When a Zn atom (neighbours O at 1.90, 1.94 and 1.99 Å; H at 1.73 Å; nearest metal Ga at 2.63 Å; 1.73 Å from the defect) at an O vacancy with one H 2.8 Å away (charge -1; as H on metal; the missing O was bonded to 2 Ga and 1 Zn; the metals nearest to the vacant site are Ga at 1.5 Å, Ga at 1.5 Å, Zn at 2.6 Å, Ga at 3.5 Å and Zn at 3.5 Å) in a-GaZnO (Ga:Zn = 2:1) is calculated with HSE06 on r2SCAN geometries (remark: such values missed their lab check; a learned potential made the glass; metals trap two of the electrons), the zinc-67 quadrupolar coupling C_Q is -20.2 MHz and the η (EFG) is 0.69.
We ran HSE06 on r2SCAN geometries on a Zn atom (bonded to 4 O and 1 H; to 4 O without the defect; 1.73 Å from the defect) at an O vacancy with one H 2.2 Å away (charge -1; as H on metal; the missing O was bonded to 2 Ga and 2 Zn; the metals nearest to the vacant site are Ga at 1.4 Å, Ga at 1.6 Å, Zn at 2.1 Å, Zn at 2.6 Å and Zn at 2.7 Å) in amorphous Ga-Zn oxide (Ga:Zn = 1:1) (remark: such values missed their lab check; a learned potential made the glass; metals trap two of the electrons; the sign means little, as η is near 1) and found that its zinc-67 quadrupolar coupling C_Q is -13.7 MHz.
We ran LAK on r2SCAN geometries on a Zn atom (bonded to 5 O; to 4 O without the defect; 2.63 Å from the defect) at interstitial H (charge +1; as a hydroxyl; nearest metals Ga at 2.4 Å, Ga at 2.4 Å, Zn at 2.6 Å, Zn at 2.7 Å and In at 2.8 Å) in non-crystalline In–Ga–Zn oxide with [In]:[Ga]:[Zn] = 1:2:1 (remark: such values missed their lab check; a learned potential made the glass) and found that its zinc-67 quadrupolar coupling C_Q is -35.9 MHz.
We ran DFT-r2SCAN on a Zn atom (bonded to 5 O at 2.01 to 2.22 Å) in a-InZnO (In:Zn = 1:2) (defect-free, melt-quenched sample 5) (remark: such values missed their lab check; a learned potential made the glass) and found that its zinc-67 quadrupolar coupling C_Q is 24.3 MHz and its η (EFG) is 0.21.
When a Zn atom (bonded to 4 O; 3.77 Å from the defect) at interstitial H (charge +1; as a hydroxyl; nearest metals Zn at 2.5 Å, In at 2.7 Å, Zn at 3.0 Å, Zn at 3.1 Å and Ga at 3.4 Å) in amorphous InGaZnO4 of low density (5.24 g/cm³) is calculated with LAK on r2SCAN geometries (remark: such values missed their lab check; a learned potential made the glass; includes a lasting rearrangement of the glass), the zinc-67 quadrupolar coupling C_Q is -18.2 MHz.
We ran DFT-r2SCAN on a Zn atom (bonded to 4 O; 3.04 Å from the defect) at interstitial H (charge -1; as H on metal; nearest metals In at 2.0 Å, In at 2.0 Å, Zn at 2.6 Å, Zn at 3.0 Å and Ga at 3.2 Å) in non-crystalline In–Ga–Zn oxide with [In]:[Ga]:[Zn] = 5:1:3 (remark: such values missed their lab check; a learned potential made the glass; usually not the lowest form at this charge) and found that its zinc-67 quadrupolar coupling C_Q is -16.1 MHz and its η (EFG) is 0.74.
We ran LAK on r2SCAN geometries on a Zn atom (bonded to 4 O; 2.38 Å from the defect) at interstitial H (charge +1; as a hydroxyl; nearest metals Zn at 2.4 Å, Zn at 2.5 Å, Zn at 2.6 Å, Zn at 3.2 Å and Zn at 3.2 Å) in a-GaZnO (Ga:Zn = 1:2) (remark: such values missed their lab check; a learned potential made the glass) and found that its zinc-67 quadrupolar coupling C_Q is 21.4 MHz.
When a Zn atom (bonded to 4 O; 3.38 Å from the defect) at an O vacancy holding one H (charge -1; as H on metal; the missing O was bonded to 2 In and 1 Zn; nearest metals Zn at 1.9 Å, In at 2.1 Å, In at 2.2 Å, Zn at 2.6 Å and Zn at 2.9 Å) in amorphous In-Zn oxide (In:Zn = 1:3) is calculated with DFT-r2SCAN (remark: such values missed their lab check; a learned potential made the glass; it may ionize in a larger cell; metals trap two of the electrons, and in HSE06 such forms are almost never as stable as charge +1), the zinc-67 quadrupolar coupling C_Q is 48.4 MHz and the η (EFG) is 0.14.
We ran DFT-r2SCAN on a Zn atom (neighbours O at 1.86, 1.90 and 1.99 Å; nearest metal Zn at 2.85 Å; 2.22 Å from the defect) at an O vacancy (charge +2; the missing O was bonded to 1 Ga and 3 Zn; nearest metals Zn at 2.2 Å, Zn at 2.4 Å, Zn at 2.8 Å, Ga at 2.9 Å and Ga at 3.1 Å) in a-GaZnO (Ga:Zn = 1:5) (remark: such values missed their lab check; a learned potential made the glass; includes a lasting rearrangement of the glass) and found that its zinc-67 quadrupolar coupling C_Q is 47.9 MHz and its η (EFG) is 0.64.
When a Zn atom (bonded to 4 O; 3.01 Å from the defect) at interstitial H (charge -1; as H on metal; nearest metals Zn at 1.6 Å, Zn at 2.2 Å, Zn at 2.7 Å, In at 2.8 Å and Zn at 3.0 Å) in a-InZnO (In:Zn = 2:1) is calculated with DFT-r2SCAN (remark: such values missed their lab check; a learned potential made the glass; usually not the lowest form at this charge; includes a lasting rearrangement of the glass), the zinc-67 quadrupolar coupling C_Q is 16.2 MHz and the η (EFG) is 0.27.
We ran LAK on r2SCAN geometries on a Zn atom (bonded to 4 O; 3.39 Å from the defect) at interstitial H (charge -1; as a hydroxyl; nearest metals Zn at 2.5 Å, Zn at 2.5 Å, Zn at 2.7 Å, Ga at 2.8 Å and In at 3.1 Å) in non-crystalline In–Ga–Zn oxide with [In]:[Ga]:[Zn] = 1:1:2 (remark: such values missed their lab check; a learned potential made the glass; it may ionize in a larger cell; metals trap two of the electrons, and in HSE06 such forms are almost never as stable as charge +1; includes a lasting rearrangement of the glass) and found that its zinc-67 quadrupolar coupling C_Q is 20.5 MHz.
When a Zn atom (bonded to 4 O; 2.53 Å from the defect) at interstitial H (charge +1; as a hydroxyl; nearest metals In at 2.4 Å, Zn at 2.5 Å, In at 2.6 Å, In at 2.7 Å and In at 3.0 Å) in amorphous In-Ga-Zn oxide (In:Ga:Zn = 5:1:6) is calculated with HSE06 on r2SCAN geometries (remark: such values missed their lab check; a learned potential made the glass), the zinc-67 quadrupolar coupling C_Q is 16.5 MHz.
When a Zn atom (bonded to 4 O; 2.40 Å from the defect) at interstitial H (charge +1; as a hydroxyl; nearest metals Ga at 2.3 Å, Zn at 2.4 Å, Zn at 2.4 Å, Ga at 2.7 Å and Ga at 3.0 Å) in non-crystalline In–Ga–Zn oxide with [In]:[Ga]:[Zn] = 1:4:1 is calculated with DFT-r2SCAN (remark: such values missed their lab check; a learned potential made the glass; the sign means little, as η is near 1), the zinc-67 quadrupolar coupling C_Q is -28.3 MHz and the η (EFG) is 0.94.
We ran HSE06 on r2SCAN geometries on a Zn atom (bonded to 5 O at 2.03 to 2.14 Å) in non-crystalline In–Ga–Zn oxide with [In]:[Ga]:[Zn] = 2:3:1 (defect-free, melt-quenched sample 7) (remark: such values missed their lab check; a learned potential made the glass) and found that its zinc-67 quadrupolar coupling C_Q is 9.6 MHz.
When a Zn atom (bonded to 4 O; 3.87 Å from the defect) at an O vacancy (charge 0; the missing O was bonded to 4 In; nearest metals In at 1.4 Å, In at 2.0 Å, In at 2.4 Å, In at 2.5 Å and Zn at 3.3 Å) in a-InZnO (In:Zn = 1:1) is calculated with LAK on r2SCAN geometries (remark: such values missed their lab check; a learned potential made the glass), the zinc-67 quadrupolar coupling C_Q is 20.6 MHz.
We ran DFT-r2SCAN on a Zn atom (bonded to 4 O at 1.91 to 1.96 Å) in non-crystalline In–Ga–Zn oxide with [In]:[Ga]:[Zn] = 3:1:1 (defect-free, melt-quenched sample 6) (remark: such values missed their lab check; a learned potential made the glass) and found that its zinc-67 quadrupolar coupling C_Q is -14.8 MHz and its η (EFG) is 0.77.
We ran HSE06 on r2SCAN geometries on a Zn atom (bonded to 4 O; 3.03 Å from the defect) at an O vacancy with one H 2.9 Å away (charge -1; as H on metal; the missing O was bonded to 2 In, 1 Ga and 1 Zn; the metals nearest to the vacant site are Ga at 1.6 Å, In at 1.9 Å, Zn at 2.3 Å, In at 2.3 Å and Zn at 3.0 Å) in non-crystalline In–Ga–Zn oxide with [In]:[Ga]:[Zn] = 2:1:1 (remark: such values missed their lab check; a learned potential made the glass; it may ionize in a larger cell; metals trap two of the electrons, and in HSE06 such forms are almost never as stable as charge +1) and found that its zinc-67 quadrupolar coupling C_Q is 22.4 MHz.
We ran HSE06 on r2SCAN geometries on a Zn atom (bonded to 4 O; 3.73 Å from the defect) at an O vacancy (charge +2; the missing O was bonded to 2 In and 2 Zn; nearest metals Zn at 2.1 Å, In at 2.3 Å, In at 2.3 Å, Zn at 2.4 Å and Zn at 3.5 Å) in non-crystalline In–Ga–Zn oxide with [In]:[Ga]:[Zn] = 2:1:3 (remark: such values missed their lab check; a learned potential made the glass) and found that its zinc-67 quadrupolar coupling C_Q is -18.8 MHz.
When a Zn atom (with a share of the trapped electrons; neighbours O at 1.95 and 2.00 Å; nearest metal Zn at 2.37 Å; 4.43 Å from the defect) at interstitial H (charge -1; as a hydroxyl; nearest metals Zn at 2.4 Å, Zn at 2.5 Å, Zn at 2.7 Å, Zn at 2.8 Å and Zn at 2.8 Å) in a-InZnO (In:Zn = 1:5) is calculated with DFT-r2SCAN (remark: such values missed their lab check; a learned potential made the glass; it may ionize in a larger cell; metals trap two of the electrons, and in HSE06 such forms are almost never as stable as charge +1), the zinc-67 quadrupolar coupling C_Q is 41.5 MHz and the η (EFG) is 0.38.
We ran HSE06 on r2SCAN geometries on a Zn atom (bonded to 4 O; 2.71 Å from the defect) at an O vacancy (charge 0; the missing O was bonded to 2 In and 1 Zn; nearest metals Zn at 1.7 Å, In at 2.1 Å, In at 2.5 Å, Zn at 2.7 Å and In at 3.0 Å) in a-InZnO (In:Zn = 5:1) (remark: such values missed their lab check; a learned potential made the glass; it may ionize in a larger cell; the sign means little, as η is near 1) and found that its zinc-67 quadrupolar coupling C_Q is -20.5 MHz.
When a Zn atom (bonded to 5 O; 2.77 Å from the defect) at interstitial H (charge -1; as H on metal; nearest metals In at 1.9 Å, In at 2.0 Å, Zn at 2.3 Å, Zn at 2.8 Å and In at 3.2 Å) in non-crystalline In–Ga–Zn oxide with [In]:[Ga]:[Zn] = 3:1:2 is calculated with DFT-r2SCAN (remark: such values missed their lab check; a learned potential made the glass; usually not the lowest form at this charge), the zinc-67 quadrupolar coupling C_Q is 27.3 MHz and the η (EFG) is 0.82.
We ran LAK on r2SCAN geometries on a Zn atom (bonded to 4 O; 2.48 Å from the defect) at interstitial H (charge -1; as a hydroxyl; nearest metals Zn at 2.5 Å, In at 2.6 Å, Zn at 2.9 Å, In at 2.9 Å and Zn at 3.4 Å) in non-crystalline In–Ga–Zn oxide with [In]:[Ga]:[Zn] = 1:1:4 (remark: such values missed their lab check; a learned potential made the glass; metals trap two of the electrons, and in HSE06 such forms are almost never as stable as charge +1; includes a lasting rearrangement of the glass) and found that its zinc-67 quadrupolar coupling C_Q is 29.1 MHz.
We ran DFT-r2SCAN on a Zn atom (bonded to 5 O; 3.17 Å from the defect) at an O vacancy (charge 0; the missing O was bonded to 1 In and 2 Ga; nearest metals Ga at 1.6 Å, Ga at 1.8 Å, In at 2.5 Å, Ga at 3.0 Å and Zn at 3.2 Å) in non-crystalline In–Ga–Zn oxide with [In]:[Ga]:[Zn] = 1:3:2 (remark: such values missed their lab check; a learned potential made the glass) and found that its zinc-67 quadrupolar coupling C_Q is 20.7 MHz and its η (EFG) is 0.64.
When a Zn atom (bonded to 3 O at 1.88 to 2.00 Å) in a-GaZnO (Ga:Zn = 5:1) (defect-free, melt-quenched sample 6) is calculated with HSE06 on r2SCAN geometries (remark: such values missed their lab check; a learned potential made the glass), the zinc-67 quadrupolar coupling C_Q is 37.5 MHz.
We ran LAK on r2SCAN geometries on a Zn atom (with a share of the trapped electrons; neighbours O at 1.92, 2.01 and 2.16 Å; nearest metal Zn at 2.43 Å; 1.52 Å from the defect) at an O vacancy (charge 0; the missing O was bonded to 1 Ga and 3 Zn; nearest metals Zn at 1.5 Å, Ga at 2.2 Å, Zn at 2.4 Å, Zn at 2.6 Å and Ga at 3.1 Å) in amorphous In-Ga-Zn oxide (In:Ga:Zn = 1:3:6) (remark: such values missed their lab check; a learned potential made the glass; it may ionize in a larger cell) and found that its zinc-67 quadrupolar coupling C_Q is 31.3 MHz and its η (EFG) is 0.49.